formula, system, functional, remark, Ni 2p3/2 core-level shift with respect to the substrate line [eV]
"bare NiSi(010), in the setting Pnma, whose b is the shortest axis", "surface Ni atom (bonded to 5 Si, and to Cl of the adsorbate; level with the adsorbate-free surface's top heavy atom) beside intact adsorbed MoCl5, coverage 0.89 per nm²", RPBE ΔSCF on r2SCAN+rVV10 geometries, "its lab check passed, but had no case like this; the thin slab distorts; the surface is metastable, as it has a lower form; partly dissociated, with a bond stretched by over 18%; at best metastable, as a reacted form is lower", -1.08